Simulation summary

Task: estimate the DFT (r2SCAN) result for Tl₄AgBr₃I₂ [C2/m, No. 12] (on the lattice of Tl4InBr3I2).
Answer: average nearest-neighbor distance 3.129 angstrom and Ag-site bond length averaged over the 6 nearest neighbours 3.126 angstrom

Task: estimate the hybrid DFT (HSE06) result for In₂Al₂P₃As [R3m, No. 160] (+3% biaxial strain in the (0001) plane, other dimensions held).
Answer: average nearest-neighbor distance 2.477 angstrom, minimum first-shell distance around In 2.566 angstrom and d_max from In to its first coordination shell 2.654 angstrom

Q: What does hybrid DFT (HSE06) give for AgBiF₄ [I4₁/amd, No. 141] (+2.4% biaxial strain in the (001) plane, other dimensions held)?
A: The average nearest-neighbor distance is 2.442 angstrom, the minimum first-shell distance around F is 2.405 angstrom and the d_max from F to its first coordination shell is 2.953 angstrom.

Task: estimate the DFT (r2SCAN) result for Ta₄InGeN₂ [P6̄m2, No. 187] (on the lattice of V4InGeN2).
Answer: average nearest-neighbor distance 2.223 angstrom and Ta-site bond length averaged over the 3 nearest neighbours 2.083 angstrom

Task: estimate the DFT (r2SCAN) result for Cd2LaZn3 [P6/mmm] (on the lattice of Mg2LaZn3).
Answer: average nearest-neighbor distance 2.835 angstrom and Cd-site bond length averaged over the 6 nearest neighbours 2.751 angstrom

Task: estimate the DFT (r2SCAN) result for VIr [I41/amd] (on the lattice of TaIr).
Answer: average nearest-neighbor distance 2.756 angstrom and V-site bond length averaged over the 12 nearest neighbours 2.827 angstrom

Q: What does DFT (r2SCAN) give for TiNbMoSi₅ [P4/mmm, No. 123] (on the lattice of TiNbMoAl5)?
A: The average nearest-neighbor distance is 2.769 angstrom and the Si-site bond length averaged over the 12 nearest neighbours is 2.823 angstrom.

Q: What does DFT (r2SCAN) give for PbSn₄S₅ [C2/m, No. 12] (on the lattice of PbSn4Se5)?
A: The average nearest-neighbor distance is 2.788 angstrom and the S-site bond length averaged over the 6 nearest neighbours is 3.029 angstrom.

Q: What does DFT (r2SCAN) give for V₃Mo₂ [I4/mmm, No. 139] (on the lattice of Ti3Mo2)?
A: The average nearest-neighbor distance is 2.734 angstrom and the V-site bond length averaged over the 14 nearest neighbours is 2.946 angstrom.

Q: What does DFT (r2SCAN) give for CaHf₂Ir₂ [I4/mmm, No. 139] (on the lattice of CaNb2Ir2)?
A: The average nearest-neighbor distance is 2.702 angstrom and the Hf-site bond length averaged over the 4 nearest neighbours is 2.614 angstrom.

Q: What does DFT (r2SCAN) give for TiZrNi₂ [Amm2, No. 38] (on the lattice of ScZrNi2)?
A: The average nearest-neighbor distance is 2.592 angstrom and the Ti-site bond length averaged over the 7 nearest neighbours is 2.682 angstrom.

Q: What does DFT-PBEsol give for Sr₂PtCu [R3m, No. 160] (on the lattice of Sr2NiCu)?
A: The average nearest-neighbor distance is 2.757 angstrom and the Pt-site bond length averaged over the 3 nearest neighbours is 2.398 angstrom.